Ba7Fe(BO3)6 in P-1, (001) surface, ending in BO over BaO2, from the bulk band edges / r²SCAN / conduction band minimum below the vacuum level 5.03 eV
(100)-oriented Ge4SiS6 surface in Cc, GeS-terminated, with S beneath, from the bulk band edges / r²SCAN+rVV10 / conduction band minimum below the vacuum level 3.90 eV
(001)-oriented Ga3CuP2Se2 surface in P-4m2, terminated by half a layer of Cu, with Se beneath, from the bulk band edges / r²SCAN / conduction band minimum below the vacuum level 3.84 eV
TeO2 (tellurium dioxide) in C2, (100) surface, O-terminated, with Te beneath, from the bulk band edges / r²SCAN / conduction band minimum below the vacuum level 3.04 eV
Cs2Bi2MnS5 in Pnma, (100) surface, ending in Cs over Cs and S, from the bulk band edges / HSE06 / conduction band minimum below the vacuum level 0.51 eV
La3FeGaS7 in P63, (10-10) surface, ending in half a plane of Fe over 2 S, from the bulk band edges / r²SCAN / conduction band minimum below the vacuum level 3.93 eV
Ag3Ga2AlSe6 (silver gallium aluminum selenide) in I-4, (105) surface, GaSe-terminated, with Se, AlSe, Ag, Se, Ag, GaSe, Se and AlSe beneath, from the bulk band edges / HSE06 / conduction band minimum below the vacuum level 4.48 eV
AgMg2InTe4 (silver magnesium indium telluride) in I-42m, (001) surface, terminated by half a layer of Mg, with 2 Te beneath, from the bulk band edges / HSE06 / conduction band minimum below the vacuum level 4.62 eV
(010)-oriented PNF2 surface in Cmc2_1, terminated by 2 F, with P beneath, from the bulk band edges / HSE06 / conduction band minimum below the vacuum level 1.07 eV
pyrite-type PtP2 in Pa-3, (111) surface, ending in 3 P over P, from the bulk band edges / HSE06 / conduction band minimum below the vacuum level 4.17 eV
(21-30)-oriented wurtzite indium arsenide surface in P6_3mc, InAs-terminated, with InAs beneath, from the bulk band edges / HSE06 / conduction band minimum below the vacuum level 4.68 eV [experimental value: InAs (phase not stated): electron affinity 4.9 eV (vacuum-cleaved surface)]
Ca2NbMoO6 (calcium niobium molybdenum oxide) in C2/m, (11-1) surface, CaO-terminated, with CaO beneath, from the bulk band edges / r²SCAN+U / conduction band minimum below the vacuum level 1.16 eV